Simulation summary

compound	space group	system	theory	remark	result	observed
KGaH2	Cmcm	-	SG4	doubtful	mean electronic dielectric constant ε∞ 6.474; directionally averaged long-wavelength refractive index 2.545	-
BaSrAl4S4Se4	C222	-	DFT (LDA)	-	calculated Eg^dir 3.114 eV	-
SrMgAuAg	R3m	-	DFT-r2SCAN	-	cell volume per atom 25.4 A^3/atom	-
FeAsSiO	P4mm	-	DFT-PBEsol	not the ground state	density of states N(E) averaged over approximately EF ± 0.2 eV 0.678 states/eV per atom	-
TiNi2Ga	P4/mmm	-	DFT-r2SCAN	-	resistivity–mean free path product in the basal plane 11.00 10⁻¹⁶ Ω m²; ρ0λ along c 10.09 10⁻¹⁶ Ω m²	-
Nb3Ir	Pm-3n	-	DFT-PBEsol	-	density of states N(E) averaged over approximately EF ± 0.4 eV 0.762 states/eV per atom; arithmetic mean of the Voigt and Reuss shear moduli 109.1 GPa; E_Hill 284.4 GPa; elastic stiffness c11 454.7 GPa; elastic stiffness c12 134.7 GPa; elastic stiffness c44 84.02 GPa	-
Bi2O2ClI	P4mm	-	HSE12s	-	calculated Eg^dir 2.842 eV	-
InAlN2	R3m	+1.6% biaxial strain in the (10-10) plane	WC	-	calculated band-gap energy 0.56 eV	Al0.5In0.5N (alloy, wurtzite, P63mc): optical gap 2.56 eV (film, sputtered on sapphire, degenerate n-type 10^20-10^21 cm-3, Burstein-Moss shifted)
YZn2Ga2	I4/mmm	-	DFT (LDA)	-	frequency of the lowest Γ-point optical mode (negative values denote imaginary frequencies) 80.28 cm⁻¹	-
NbRu2	Immm	-	RPA@PBEsol	doubtful: it includes the strain energy of another functional's geometry	ΔHf 0.01 eV/atom	-
Rb2InSbTe4	P2/m	-	PET-MAD-S 1.6 (machine-learned potential)	-	bulk elastic modulus 28 GPa	-
InGaAlSb3	Cmc21	-	DFT-PBEsol	-	frequency of the lowest Γ-point optical mode (negative values denote imaginary frequencies) 29.69 cm⁻¹; directionally averaged lattice thermal conductivity κL at 300 K 10.44 W/(m K); mean κ_lat of the monoisotopic crystal at T = 300 K 10.51 W/(m K)	-